Simulation summary

r2SCAN+rVV10 on rev-vdW-DF2 geometries gives an ordered monolayer of the phosphonic acid C11H25O3P (R-PO(OH)2 → RPO3H* + H*, R = undecyl, H* on a surface anion) on clean (0001) facet of α-phase Al₂O₃ (surface density 5.11 molecules per nm², 1 in each cell) (remark: not checked against measurements; protons moved, so the layer isn't quite the equation's product; includes a rearrangement of the surface) a monolayer formation energy per molecule from the uncoated substrate and the vapor (negative values favorable) of -4.55 eV. rev-vdW-DF2 predicts that the reaction CH3NH2* → CH3* + NH2* on Ni/Si-terminated NiSi(010) (axes b < a < c) (remark: not checked against measurements) has a reaction energy with each species adsorbed separately of -0.81 eV. r2SCAN+rVV10 predicts that Ga,Ta-codoped polar orthorhombic Hf₀.₅Zr₀.₅O₂ (Pca2₁) with 3.12% Ga and 3.12% Ta on the cation sites (fully relaxed, one Hf₁₅Zr₁₅GaTaO₆₄ SQS, uniform switching through the tetragonal P4_2/nmc structure) has a volume per cation at the transition state of 33.50 Å3 and a calculated energy gap (at the transition state) of 4.43 eV. LAK on r2SCAN geometries predicts that an O atom (bonded to 3 In and 1 Zn; to 2 In and 1 Zn without the defect; 3.90 Å from the defect) at an O vacancy holding one H (charge -1; as H on metal; the missing O was bonded to 1 In, 1 Ga and 1 Zn; nearest metals Zn at 1.8 Å, In at 2.4 Å, Ga at 2.8 Å, In at 2.9 Å and Zn at 3.0 Å) in a-InGaZnO₄ (low density, 5.53 g/cc) (remark: such values missed their lab check; a learned potential made the glass; metals trap two of the electrons, and in HSE06 such forms are almost never as stable as charge +1; includes a lasting rearrangement of the glass) has a ¹⁷O quadrupole coupling constant (C_Q) of -3.39 MHz. rev-vdW-DF2 gives scission of surface-bound CHCO into surface-bound CH and CO on Ir(211) (remark: this method missed its lab check) an activation energy (Ea) relative to the adsorbed reactant state of 0.49 eV. r2SCAN predicts that tungsten in place of an niobium atom in amorphous Ni₆₀Nb₄₀ (sample mean, one value per site) (remark: a learned potential made the glass) has an electrons lost by W according to Bader charge analysis of 0.02 e, a VB(W) of 17.7 Å3, a W magnetic moment of 0.0 μB and a nearest-neighbor distance of W of 2.60 Å. HSE06 predicts that RhGa3 (space group Cmcm) (r2SCAN structure, axes a < c < b) has an a-axis ρ₀λ figure of merit in the constant-mean-free-path approximation of 20.3 ×10⁻¹⁶ Ω m², a resistivity–mean free path product for transport along b, constant-λ approximation of 14.7 ×10⁻¹⁶ Ω m², a ρλ along the c axis at constant λ of 14.2 ×10⁻¹⁶ Ω m² and a resistivity × mean free path (constant MFP, based on direction-averaged conductivity) of 16.0 ×10⁻¹⁶ Ω m². RPBE gives CaCu₅ (space group P6/mmm, no. 191) (remark: not checked against measurements) a total EPC strength λ of 0.208, an electron–phonon transport coupling parameter λtr for current along a of 0.194, a c-axis transport electron–phonon coupling constant of 0.204 and an ω_log of 14.0 meV. ωB97M-V//ωB97X-D3(BJ) gives the gas-phase dissociation GeH(NH2)3⁺ → Ge(NH2)3 + H⁺ (remark: not checked against measurements) a dissociation energy at 0 K of 8.26 eV. transition-state theory on r2SCAN+rVV10 predicts that the reaction O-[C3H9Si]* + Ru(EtCp)2 → O-Ru(EtCp)* + [C3H9Si]EtCp (Ru(EtCp)2 = bis(ethylcyclopentadienyl)ruthenium) at a full inhibitor layer of (dimethylamino)trimethylsilane (bound by SiMe3(NMe2) + H* → SiC3H9* + C2H7N; 2.5 per nm²) on amorphous RuO₂ film on Ru(0001) bearing 3.8 OH/nm² (model of the native oxide on Ru) (surface cell area 1.57 nm², p = 10 Pa) (remark: not checked against measurements; from a constrained structure, not a true saddle; one patch of a glass that a learned potential made; with estimated vibrations) has a lg(A/s⁻¹) for the forward reaction of the adsorbed reactant, T = 250 °C of 12.6 and a log10 of the first-order rate constant for reaction of the adsorbed species, in s⁻¹, at 250 °C of -29.2. rev-vdW-DF2//r2SCAN+rVV10 predicts that the reaction SiMe3Cl → SiC2H6* + CH3* + Cl* (SiMe3Cl = chlorotrimethylsilane) on clean Ru(0001) (supercell area of 1.01 nm²) (remark: not checked against measurements; other bonds change too) has an E(adsorbed products) − E(separated reactants), with the surface annealed of -2.13 eV. r2SCAN+rVV10 gives polar orthorhombic (Pca21) ZrO2 with Si on 6.25% of the cation sites ((001) film at -1% biaxial strain, one quasi-random Zr30Si2O64 cell) (remark: not checked against measurements) a mean strain-clamped static permittivity, electronic plus ionic of 26.0, a clamped out-of-plane dielectric constant of the film (static) of 31.4, an ε∞ (mean) of 4.93, a long-axis (a) static dielectric constant, strain-clamped of 19.3, a low-frequency dielectric constant along [010], clamped cell of 27.2 and a static k value along the polar c axis at fixed strain of 31.4.